crystal  symmetry  functional  result
CuAg₃F₇  No. 8  r2SCAN  bulk over shear modulus 3.98; longitudinal sound speed 3.83 km/s; transverse sound speed 1.66 km/s; mean sound speed 1.88 km/s; Debye temperature 235 K; minimum lattice thermal conductivity 0.70 W/(m K)
ZrU₂Rb₂Se₆  No. 12  r2SCAN+rVV10  volume 32.3 Å³/atom
Ni9IrGe2  P4/mmm  r2SCAN  resistivity times mean free path along worst axis 20.4 ×10⁻¹⁶ Ω m²; spin polarisation of current 45 %
Pd₆Ca₂As₂P₃  No. 139  r2SCAN  interband ε2 (0.5 eV) 49; interband ε2 (0.75 eV) 30; interband ε2 (1 eV) 20; interband ε2 (1.25 eV) 15; interband ε2 (1.5 eV) 14; interband ε2 (2 eV) 11
FeSb₂O₄  No. 135  HSE06  theoretical least direct gap 1.95 eV; theoretical band gap with spin-orbit coupling 1.94 eV
InAuAg₂Br₆  No. 146  r2SCAN+rVV10  theoretical least direct gap 1.41 eV; theoretical band gap with spin-orbit coupling 1.25 eV
Pt9Al2Sb  P4/mmm  r2SCAN  interband ε2 (0.5 eV) 25; interband ε2 (0.75 eV) 20; interband ε2 (1 eV) 23; interband ε2 (1.25 eV) 29; interband ε2 (1.5 eV) 38; interband ε2 (2 eV) 40
Zr₃Hf₄Sc  No. 25  r2SCAN  elastic constant (C44) 53.7 GPa; elastic constant (C55) 39.8 GPa; elastic constant (C66) 60.5 GPa
MoRb₂I₅Br  No. 42  r2SCAN+U+rVV10 shifted to the HSE06 gap  refractive index at long wavelengths 4.81; electronic permittivity 23.1; refractive index at 589 nm 2.04; birefringence at long wavelengths 4.412; birefringence at 589 nm 0.376; onset of direct absorption at 1 per μm 0.17 eV
C₁₈H₁₅FN₂O₂  No. 2  r2SCAN + spin-orbit coupling  valence spin splitting 0.00 meV; valence spin splitting coefficient α 0.00 eV Å; conduction spin splitting 0.00 meV; conduction spin splitting coefficient α 0.00 eV Å
Ga₄Au₃CuSr₂  No. 115  r2SCAN  width of hyperbolic range 0.00 eV; mean interband ε2 from 800 to 2500 nm 36
NaK₂AsO₄  No. 11  r2SCAN  formation energy -1.89 eV/atom
C₁₆H₁₁BrCl₂O₂  No. 2  r2SCAN+rVV10  mean Bader basin volume (C) 10.0 Å³; mean Bader basin volume (H) 6.2 Å³; mean Bader basin volume (O) 16.4 Å³; mean Bader basin volume (Br) 35.9 Å³; mean Bader basin volume (Cl) 30.3 Å³
FeTi₄N₂  No. 63  r2SCAN  reflectance (450 nm) 51 %; reflectance (550 nm) 53 %; reflectance (633 nm) 56 %; reflectance (650 nm) 56 %
Ga₃Zn₄  No. 71  r2SCAN  reflectance (450 nm) 88 %; reflectance (550 nm) 87 %; reflectance (633 nm) 86 %; reflectance (650 nm) 86 %
YB₁₂  No. 225  r2SCAN  mean Bader basin volume (Y) 12.3 Å³; mean Bader basin volume (B) 7.7 Å³